First-principles data

crystal & symmetry & case & theory & remark & result \\
\hline
m-HfO$_{2}$ & - & $\mathrm{H_{i}}$-$\mathrm{Sn_{Hf}}$ associate, M$_{tot}$ = 1 μ_B at q = 0, M$_{tot}$ = 0 μ_B at q = -1, metastable state at q = 0 & DD-r²SCAN & one charge is never the lowest (negative U); it has rearranged away from the named sites; the host also self-traps holes; such values missed their lab check & E$_{em}$^vert (h⁺ capture, initial q = -1) 1.43 eV; vertical absorption energy for exciting a valence band electron to the defect at charge 0 5.12 eV \\
monoclinic ZrO2 & P21/c & Ir on Zr's site, net spin 1 μB at charge -4 and 0 μB at charge -5 & HSE06 & it has rearranged away from the named sites; one charge is never the lowest (negative U); the host also self-traps holes; such energies were too low in their lab check & E$_{em}$^vert (h⁺ capture, initial q = -5) 3.33 eV \\
h-BN & P63/mmc & vacancy of B, net spin 1 μB at charge -2 and 0 μB at charge -3, in a metastable form at charge -2 & HSE06 & an unsure charge correction; such energies were too low in their lab check & vertical emission energy for radiative electron capture at charge state -2 0.66 eV; vertical photoionization energy for electron emission from charge state -3 2.63 eV; E$_{em}$^vert (h⁺ capture, initial q = -3) 2.92 eV; vertical absorption energy for exciting a valence band electron to the defect at charge -2 4.89 eV \\
α-quartz SiO$_{2}$ & - & $\mathrm{Sn_{Si}}$-$\mathrm{S_{O}}$ associate, M$_{tot}$ = 1 μ_B at q = +3, M$_{tot}$ = 0 μ_B at q = +2, metastable state at q = +3 & r²SCAN & it has rearranged away from the named sites; one charge is never the lowest (negative U); an unsure charge correction; one charge would lose its carrier to a band; such energies were too low in their lab check & vertical emission energy for radiative electron capture at charge state +3 6.05 eV; vertical absorption energy for exciting a valence band electron to the defect at charge +3 0.56 eV \\
zinc-blende SiGe & - & $\mathrm{v_{Si}}$-$\mathrm{P_{Si}}$ associate, chemically ordered alloy, total spin moment of 2 μ_B in the -1 charge state and 1 μ_B in the -2 charge state & DD-r²SCAN & the same atoms are lower as another defect; the spin is unsure; such values missed their lab check & vertical emission energy for radiative electron capture at charge state -1 0.10 eV; vertical photoionization energy for electron emission from charge state -2 0.44 eV; E$_{em}$^vert (h⁺ capture, initial q = -2) 0.66 eV; vertical absorption energy for exciting a valence band electron to the defect at charge -1 1.00 eV \\
4H-SiC & - & pair made of a missing silicon atom and silicon-site vanadium, first defect on the hexagonal (h) and second on the cubic (k) Si site, net magnetic moment 1 μB when the charge is 0 and 2 μB when it is -1 & r²SCAN & the same atoms are lower as another defect; the spin is unsure; may be a broken-symmetry spin state; such energies were too low in their lab check & vertical emission energy for radiative electron capture at charge state 0 1.21 eV; vertical photoionization energy for electron emission from charge state -1 1.69 eV; E$_{em}$^vert (h⁺ capture, initial q = -1) 0.92 eV; vertical absorption energy for exciting a valence band electron to the defect at charge 0 1.40 eV \\
wurtzite AlN & P63mc & Sc on Al's site next to interstitial H, net spin 0 μB at charge +1 and 1 μB at charge 0, in a metastable form at charge +1 & HISS & one charge is never the lowest (negative U); such values missed their lab check & vertical emission energy for radiative electron capture at charge state +1 0.74 eV; vertical photoionization energy for electron emission from charge state 0 6.26 eV; E$_{em}$^vert (h⁺ capture, initial q = 0) 0.36 eV; vertical absorption energy for exciting a valence band electron to the defect at charge +1 5.87 eV \\
diamond cubic Si & Fd-3m & $\mathrm{S_{Si}}$-$\mathrm{Ga_{Si}}$ associate, spin state with total moment 0 μB for defect charge +1 and 1 μB for defect charge 0 & r²SCAN & such energies were too low in their lab check & vertical emission energy for radiative electron capture at charge state +1 0.11 eV; vertical photoionization energy for electron emission from charge state 0 0.18 eV; E$_{em}$^vert (h⁺ capture, initial q = 0) 0.59 eV; vertical absorption energy for exciting a valence band electron to the defect at charge +1 0.66 eV \\
beta-Ga$_{2}$O$_{3}$ & - & $\mathrm{v_{O}}$-$\mathrm{Ti_{Ga}}$ associate, CN(Ga site) = 6 O at 2.00 Å on average, CN(O site) = 3 Ga at 1.87 Å on average, total moment 1 μ_B in the +2 charge state and 0 μ_B in the +1 charge state, using the metastable structure of the +2 charge state & r²SCAN & one charge is never the lowest (negative U); the pair isn't bound at some charges; such energies were too low in their lab check & vertical emission energy for radiative electron capture at charge state +2 0.94 eV \\
wurtzite GaN & - & $\mathrm{Zn_{Ga}}$-$\mathrm{Mg_{Ga}}$ associate, spin state with total moment 1 μB for defect charge -1 and 0 μB for defect charge -2 & HISS & the pair isn't bound at some charges; such values missed their lab check & vertical emission energy for radiative electron capture at charge state -1 1.92 eV; vertical photoionization energy for electron emission from charge state -2 3.31 eV; E$_{em}$^vert (h⁺ capture, initial q = -2) 0.75 eV; vertical absorption energy for exciting a valence band electron to the defect at charge -1 2.14 eV \\
bixbyite In$_{2}$O$_{3}$ & - & point defect $\mathrm{C_{O}}$, M$_{tot}$ = 1 μ_B at q = +5, M$_{tot}$ = 0 μ_B at q = +4, metastable state at q = +4 & HISS & it has rearranged away from the named sites; one charge is never the lowest (negative U); the same atoms are lower as another defect; an unsure charge correction; the host also self-traps holes; such values missed their lab check & E$_{em}$^vert (h⁺ capture, initial q = +4) 1.05 eV \\
rutile (TiO$_{2}$) & - & point defect $\mathrm{Fe_{Ti}}$, spin state with total moment 3 μB for defect charge +1 and 4 μB for defect charge 0 & r²SCAN & one charge is never the lowest (negative U); the spin is unsure; depends on the cell's size; such energies were too low in their lab check & vertical emission energy for radiative electron capture at charge state +1 0.88 eV \\
hafnon (HfSiO$_{4}$) & - & point defect $\mathrm{B_{Si}}$, spin state with total moment 1 μB for defect charge 0 and 0 μB for defect charge -1 & r²SCAN & such energies were too low in their lab check & vertical emission energy for radiative electron capture at charge state 0 4.72 eV; vertical absorption energy for exciting a valence band electron to the defect at charge 0 1.28 eV \\
bixbyite Y$_{2}$O$_{3}$ & - & point defect $\mathrm{Ca_{Y}}$, 6-fold O-coordinated Y site, mean distance 2.28 Å, total magnetic moment 2 μB for q = +1 and 1 μB for q = 0 & DD-r²SCAN & the same atoms are lower as another defect; such values missed their lab check & vertical emission energy for radiative electron capture at charge state +1 4.30 eV \\
cubic diamond (C) & - & point defect $\mathrm{Na_{C}}$, spin state with total moment 3 μB for defect charge 0 and 2 μB for defect charge -1 & HISS & the spin is unsure; such values missed their lab check & vertical emission energy for radiative electron capture at charge state 0 2.15 eV; vertical photoionization energy for electron emission from charge state -1 2.49 eV; E$_{em}$^vert (h⁺ capture, initial q = -1) 3.53 eV; vertical absorption energy for exciting a valence band electron to the defect at charge 0 3.87 eV \\
alpha-Al2O3 & R-3c & C on O's site, net spin 1 μB at charge +1 and 2 μB at charge 0 & HSE06 & one charge is never the lowest (negative U); a lower electronic state was found; such energies were too low in their lab check & vertical emission energy for radiative electron capture at charge state +1 0.32 eV; vertical photoionization energy for electron emission from charge state 0 7.16 eV; E$_{em}$^vert (h⁺ capture, initial q = 0) 0.95 eV; vertical absorption energy for exciting a valence band electron to the defect at charge +1 7.79 eV \\
A-La$_{2}$O$_{3}$ & - & point defect $\mathrm{C_{O}}$, M$_{tot}$ = 0 μ_B at q = +4, M$_{tot}$ = 1 μ_B at q = +3, metastable state at q = +4 & DD-r²SCAN & one charge is never the lowest (negative U); such values missed their lab check & vertical emission energy for radiative electron capture at charge state +4 1.63 eV; vertical photoionization energy for electron emission from charge state +3 4.34 eV \\
HfZrO$_{4}$ & Pc & point defect $\mathrm{Sr_{Hf}}$, spin state with total moment 1 μB for defect charge +1 and 0 μB for defect charge 0 & HSE06 & the same atoms are lower as another defect; such energies were too low in their lab check & vertical emission energy for radiative electron capture at charge state +1 3.43 eV \\
tetragonal SrTiO3 & I4/mcm & Ru on Ti's site, net spin 3 μB at charge +1 and 2 μB at charge 0 & DD-r²SCAN & depends on the cell's size; may include a distortion of the host itself; such values missed their lab check & vertical emission energy for radiative electron capture at charge state +1 0.70 eV; vertical photoionization energy for electron emission from charge state 0 2.48 eV; E$_{em}$^vert (h⁺ capture, initial q = 0) 1.27 eV; vertical absorption energy for exciting a valence band electron to the defect at charge +1 3.05 eV \\